{"formula": "polar o-ZrO2 co-doped on the cation sublattice with Lu (3.12%) and Ta (3.12%)", "case": "stress-free, one quasi-random Zr30LuTaO64 cell, uniform polarization reversal with the polar and spacer layers swapping roles", "xc": "r2SCAN+rVV10", "remark": "not checked against measurements; the band's highest image may be no saddle; another path to the same state is lower", "polarization switching barrier [meV per formula unit]": 102.8}
{"formula": "diamond-cubic Ge", "sg": "Fd-3m", "case": "B migration by the interstitial mechanism, path: the lowest for long-range travel, charge +1", "xc": "r2SCAN", "remark": "a rival form or path lies close; this method missed its lab check", "migration barrier at a hydrostatic volumetric strain of -1.5% [eV]": 0.556, "migration barrier at a hydrostatic volumetric strain of +1.5% [eV]": 0.579, "minimum hopping barrier among orientations at ε_biaxial = +2% in the (001) plane [eV]": 0.688, "activation energy for migration in the most favorable orientation, uniaxially stressed along [110] to -1% strain [eV]": 0.635, "activation energy for migration in the most favorable orientation, uniaxially stressed along [110] to +1% strain [eV]": 0.581}
{"formula": "(2×2) oxygen-covered Ru(0001) surface (¼ ML in threefold hcp sites)", "case": "reaction Ru(EtCp)2 → C14H17Ru* + H* (by C-H scission, with the H going to the surface's O; Ru(EtCp)2 = bis(ethylcyclopentadienyl)ruthenium), 1.01 nm² cell", "xc": "RPBE//r2SCAN+rVV10", "remark": "r2SCAN+rVV10 missed its lab check on barriers; a higher saddle may lie on the way; the saddle covers only part of the step", "apparent barrier (transition state vs. separated reactants) [eV]": 1.43}
{"formula": "monoclinic hafnia", "case": "substitutional Ru impurity at the Hf site (Ru_Hf), net spin 2 μB at charge 0 and 1 μB at charge -1", "xc": "r2SCAN", "remark": "this method missed its lab check", "(0/-1) CTL above the VBM [eV]": 2.22, "(0/-1) CTL below the CBM [eV]": 2.36}